Simulation summary

compound	case	theory	remark	LTC at room temperature with a 20 nm boundary MFP [W/m-K]	LTC at room temperature with a 100 nm boundary MFP [W/m-K]	LTC at room temperature with a 1000 nm boundary MFP [W/m-K]
4H-CSi	substitutional Cl on the C site, 4H polytype, hexagonal (h) C site, charge -1, no free-carrier scattering, 1e20 defects/cm³, averaged over directions	r2SCAN + T-matrix and Boltzmann transport	this method missed its lab check on dopants that give free carriers; the defect's scattering is probably a little low	22.6	46.0	93.5